Formula; System; Functional; Remark; Φ_bare [eV]
clean Ir(111) single-crystal surface; ordered monolayer of the phosphonic acid C7H9O3P (R-PO(OH)2 → RPO3H* + ½ H2, R = benzyl), 4.49 molecules per nm², 2 per cell; BEEF-vdW on rev-vdW-DF2 geometries; not checked against measurements; 5.72
bare Ni(111); ordered monolayer of the amine C12H27N (R-NH2 → RNH2*, R = dodecyl), 3.85 molecules per nm², 1 per cell; optB88-vdW on rev-vdW-DF2 geometries; "not checked against measurements; noisy by about 0.05 eV"; 5.39
bare Al(111); ordered monolayer of the phosphonic acid C11H23O3P (R-PO(OH)2 → RPO3H* + ½ H2, R = undec-10-enyl), 4.84 molecules per nm², 1 per cell; r²SCAN+rVV10 on rev-vdW-DF2 geometries; not checked against measurements; 4.21
bare Ti(0001); ordered monolayer of the carboxylic acid C13H26O2 (R-COOH → RCOO* + ½ H2, R = dodecyl), 4.49 molecules per nm², 1 per cell; optB88-vdW on rev-vdW-DF2 geometries; "not checked against measurements; r2SCAN+rVV10's magnetism here may be an artefact; noisy by about 0.05 eV"; 4.58